Computed values

Calculations on tetragonal LaScOSe2 (space group P4/nmm) with revTPSS yield a calculated band gap of 0.00 eV.

Calculations on tetragonal BaRuPF (space group P4/nmm) with MS-PBEl yield a calculated band gap of 0.00 eV.

Calculations on triclinic Cu2ZnCdGa2S6 (space group P1) with DFT-HSE06 yield a volume of 20.1 Å³ per atom.

Calculations on NbCu (space group P4/mmm) with MACE-MPA-0 (machine-learned potential) yield a volume of 15.2 Å³ per atom.

Calculations on monoclinic Be2Si2BiAs3 (space group C2) with DD-r²SCANH yield a calculated band gap of 1.09 eV.

Calculations on KAu2P (space group I-42d) (+0.75% biaxial strain in the (001) plane) with DFT-r2SCAN yield an a-axis lattice constant of 5.837 Å, a lattice constant c of 14.49 Å, a D_calc of 6.243 g/cm³, a mean nearest-neighbour (NN) spacing of 2.648 Å, a d_min(K–first shell) of 3.595 Å and a maximum distance from K to its first-shell neighbors of 4.127 Å.

With DFT-r2SCAN, we obtain for HfTa2Ge2 (space group P4/mbm) (+2% uniaxial strain along [110]) a volume of 17.2 Å³ per atom.

With PET-OMat-S (machine-learned potential), we obtain for orthorhombic Ir3Fe3Cu2 (space group Cmmm) (remark: without LO-TO splitting) an ω_max(Γ) of 255 1/cm.